Calculated properties

## Nb5Cr (space group Cmmm), neutral chromium antisite on the niobium site (site 3 of 3), 24-site supercell, μ_Cr at the Cr-rich limit
r2SCAN meta-GGA results
formation energy: 0.74 eV

## CaV2O5 (space group Pmmn), lanthanum atom occupying a calcium lattice site, site fraction 1/4
SOGGA results
remark: doubtful
net spin moment of the cell: 0.004 μB
largest spin moment on one atom: 1.093 μB

## MgRhZn, (001) surface slab, ca. 14 Å thick, in the ordered crystal's own setting
rev-vdW-DF2 results
density of states within about 0.2 eV of the Fermi level: 0.475 states/eV per atom

## Sc2ZrCo3 (space group P4/mmm)
DFT (PBEsol) results
density of states within about 0.4 eV of the Fermi level: 0.657 states/eV per atom
spin polarisation near the Fermi level: 11.07 %
largest spin moment on one atom: 0.561 μB

## MgCd2SnO4 (space group Amm2), neutral magnesium self-interstitial, 32-atom supercell
DFT-LDA results
theoretical gap between filled and empty levels: 0.000 eV

## SrCrNiP2 (space group I-4m2), neutral Sr vacancy, 25-atom cell, from the pure elements
MACE-MPA-0 (machine-learned potential) results
formation energy: 2.83 eV

## Ni2AuSn2 (space group P3m1)
DFT-LDA results
density of states within about 0.2 eV of the Fermi level: 0.412 states/eV per atom

## NbPtSi (space group Pnma)
PET-OMAD-S (machine-learned potential) results
formation energy: -0.87 eV per atom

## HfSiC2 (space group P-4m2), gallium atom occupying a silicon lattice site, site fraction 1/8
vdW-DF3-opt1 results
substitution energy: 0.93 eV

## LiTaO3(010) surface (space group Cmcm), d_slab = 11.3 Å
DFT (PBEsol) results
surface energy: 3.14 J/m²

## Y2Si3Ge3 (space group C2/m)
r2SCAN meta-GGA results
density of states within about 0.4 eV of the Fermi level: 0.326 states/eV per atom
shear modulus (Hill average): 60.68 GPa
Young's modulus (Hill average): 147.2 GPa
Poisson's ratio (Hill average): 0.213
longitudinal speed of sound in a polycrystal: 5.756 km/s
transverse speed of sound in a polycrystal: 3.477 km/s

## FeCo2Pt5Ni2 (space group P4/mmm)
HSE06 hybrid DFT results
theoretical band gap: 0.00 eV

## BeZnSi2As4 (space group C2)
r2SCANh results
theoretical band gap: 1.80 eV

## In3GaAl4As8 (space group Cm), Si substituting for In (site 3 of 3), 1 in 6
DFT-LDA results
remark: doubtful
net spin moment of the cell: 0.000 μB
largest spin moment on one atom: 0.000 μB

## PbN3Cl (space group P21/m), neutral nitrogen vacancy (site 1 of 3), 40-atom supercell
r2SCAN meta-GGA results
theoretical widest gap near the Fermi level: 2.519 eV
theoretical gap between filled and empty levels: 0.458 eV

## BaMg5Pt2(010) surface (space group Immm), d_slab = 4.1 Å
HSE12s results
remark: doubtful
density of states within about 0.2 eV of the Fermi level: 0.495 states/eV per atom

## WMoS3Se (space group Imm2), neutral sulfur vacancy (site 3 of 3), 24-atom supercell
DD-RSH-CAM results
theoretical widest gap near the Fermi level: 0.612 eV
theoretical gap between filled and empty levels: 0.612 eV

## Hf2IrSi2(100) surface (space group P4/mbm), d_slab = 6.2 Å
r2SCAN meta-GGA results
mean distance to the nearest neighbour: 2.556 Å
distance between the film's outermost nuclei: 5.185 Å
shortest distance between two atoms: 2.395 Å

## Zr3IrNi2Zn3 (space group P-62m), cobalt atom occupying a nickel lattice site, site fraction 1/6
PET-OMat-S (machine-learned potential) results
substitution energy: 0.21 eV

## Ga4Al2In2Te3SeS4 (space group Cm)
rev-vdW-DF2 results
hole mass (harmonic mean over directions): 0.273 m_e
energy of mixing from Ga2AlInSe2S2 and Ga2AlInTe2S2 in the P3m1 structure: 2.749 meV/atom

## Pb2FeBiO6 (space group C2/m)
HSE06 hybrid DFT results
remark: not the ground state
density of states within about 0.2 eV of the Fermi level: 0.028 states/eV per atom
spin polarisation near the Fermi level: 81.68 %
largest spin moment on one atom: 3.042 μB

## β-Cr2N (space group P-31m), Cu substituting for Cr, 1 in 18
r2SCAN+rVV10 results
density of states within about 0.4 eV of the Fermi level: 0.966 states/eV per atom

## Ta4Co5(100) surface (space group I4/mmm), d_slab = 4.0 Å
HSE06 hybrid DFT results
theoretical band gap: 0.00 eV

## Sc5ZrP6(010) surface (space group C2/m), d_slab = 16.7 Å
r2SCAN+SOC results
remark: doubtful: it includes the strain energy of another functional's geometry
surface energy: 1.61 J/m²